Simulation summary

- an intermediate of the gas-phase oxidative addition NbCp(CO)3 + H2 → NbH2Cp(CO)3, singlet, with both the old and the new bonds: ωB97M-V//ωB97X-D3(BJ) (remark: not checked against measurements) enthalpy relative to the separated reactants at 298 K -75.8 kJ/mol
- entrance-channel complex of the gas-phase MoI$_4$ + SiH$_4$ → MoH(SiH$_3$)I$_4$ oxidative addition, triplet: r2SCAN-D4//ωB97X-D3(BJ) (remark: not checked against measurements) enthalpy relative to the separated reactants at 298 K -0.9 kJ/mol
- gas-phase Hf(CH$_3$O)$_4$ + Si$_2$H$_6$ ligand-exchange product complex before dissociation into HfH(CH$_3$O)$_3$ and CH$_3$OSiH$_2$SiH$_3$, singlet: r2SCAN-D4//ωB97X-D3(BJ) (remark: not checked against measurements) enthalpy relative to the separated reactants at 298 K 23.8 kJ/mol
- an intermediate of the gas-phase oxidative addition Pt(CH3)2 + Si2H6 → Pt(SiH3)2(CH3)2, singlet, with both the old and the new bonds: PBE0-D3(BJ)//ωB97X-D3(BJ) (remark: not checked against measurements) enthalpy relative to the separated reactants at 298 K -148.6 kJ/mol
- intermediate of the gas-phase reaction Hf(N(CH3)2)3Cp + SiH(NH2)3 → HfH(N(CH3)2)2Cp + Si(NH2)3(N(CH3)2), singlet, with both the old and the new bonds; second reactant: a molecular model of a hydride on nitride; surface modeled: silicon nitride: PBE0-D3(BJ)//ωB97X-D3(BJ) (remark: not checked against measurements) enthalpy relative to the separated reactants at 298 K -25.2 kJ/mol
- entrance-channel complex of the gas-phase Ru(CO)$_3$ + CH$_3$OH → RuH(CH$_3$O)(CO)$_3$ oxidative addition, singlet: PBE0-D3(BJ)//ωB97X-D3(BJ) (remark: not checked against measurements) enthalpy relative to the separated reactants at 298 K -105.4 kJ/mol
- product complex of the gas-phase reaction RuCp2 + SiH(NH2)3 → RuHCp + Si(NH2)3(cyclo[CHCHCHCHCH]), singlet; second reactant: a molecular model of a hydride on nitride; surface modeled: silicon nitride: r2SCAN-D4//ωB97X-D3(BJ) (remark: not checked against measurements) enthalpy relative to the separated reactants at 298 K 65.7 kJ/mol
- reactant complex of the gas-phase protolysis ZnCl2 + HN(CH3)2 → Zn(N(CH3)2)Cl + HCl, singlet: r2SCAN-D4//ωB97X-D3(BJ) (remark: not checked against measurements) enthalpy relative to the separated reactants at 298 K -111.8 kJ/mol
- association complex formed by AlH(CH$_3$)$_2$ and SiH$_2$Cl$_2$ in the gas phase before they exchange ligands to yield Al(CH$_3$)$_2$Cl and SiH$_3$Cl, singlet: r2SCAN-D4//ωB97X-D3(BJ) (remark: not checked against measurements) enthalpy relative to the separated reactants at 298 K -33.2 kJ/mol
- the product complex of the gas-phase ligand exchange SnCl4 + Al(CH3)3 → Sn(CH3)Cl3 + Al(CH3)2Cl, singlet: r2SCAN-D4//ωB97X-D3(BJ) (remark: not checked against measurements) enthalpy relative to the separated reactants at 298 K -157.8 kJ/mol
- intermediate in the gas-phase ligand metathesis NbF$_5$ + BH$_3$ → NbHF$_4$ + BH$_2$F, singlet, with both the old and the new bonds: PBE0-D3(BJ)//ωB97X-D3(BJ) (remark: not checked against measurements) enthalpy relative to the separated reactants at 298 K -61.7 kJ/mol
- product adduct of the vapor-phase abstraction step MoOF$_4$ + H → MoOF$_3$ + HF, doublet: ωB97M-V//ωB97X-D3(BJ) (remark: not checked against measurements) enthalpy relative to the separated reactants at 298 K -200.4 kJ/mol
- reactant complex of the gas-phase ligand exchange Pt(acac)2 + AlCl3 → Pt(acac)Cl + Al(acac)Cl2, singlet; acac: acetylacetonate: r2SCAN-D4//ωB97X-D3(BJ) (remark: not checked against measurements) enthalpy relative to the separated reactants at 298 K -116.8 kJ/mol
- reactant complex of the gas-phase reaction Mo(cyclo[CH2CHCHCHCHCHCH])(CO)2 + SiF(OH)(OSiH3)2 → MoH(cyclo[CH2CHCHCHCHCHCH])(OSiF(OSiH3)2)(CO)2, singlet; second reactant: a molecular model of a silanol beside a fluoride; surface modeled: silica: ωB97M-V//ωB97X-D3(BJ) (remark: not checked against measurements) enthalpy relative to the separated reactants at 298 K -92.3 kJ/mol
- entrance-channel complex of the gas-phase Ru(CO)$_3$ + HI → RuHI(CO)$_3$ oxidative addition, singlet: r2SCAN-D4//ωB97X-D3(BJ) (remark: not checked against measurements) enthalpy relative to the separated reactants at 298 K -92.1 kJ/mol
- the reactant complex of the gas-phase reaction WF6 + Si(NH2)4 → W(NH2)F5 + SiF(NH2)3, singlet; second reactant: a molecular model of an amino group; surface modeled: silicon nitride: ωB97M-V//ωB97X-D3(BJ) (remark: not checked against measurements) enthalpy relative to the separated reactants at 298 K -49.6 kJ/mol